First-principles data

AuO2Y2 in I4/mmm, tetragonal; DFT-r2SCAN; a-axis length: 3.866 Å; c-axis length: 11.90 Å; D_calc: 7.599 g cm⁻³; mean nearest-neighbour (NN) spacing: 2.442 Å